clean amorphous InGaZnO4, surface In atom (bonded to 4 O; 1.1 Å below the surface's top heavy atom) by r²SCAN ΔSCF on r²SCAN+rVV10 geometries (remark: its lab check passed, but had no case like this; one small patch, and a learned potential made the glass) => core-level In 3d5/2 binding-energy shift (relative to the substrate's own line) -0.16 eV, initial-state part of the In 3d5/2 shift (relative to the substrate's own line) -0.35 eV, final-state (screening) part of the In 3d5/2 shift (relative to the substrate's own line) 0.19 eV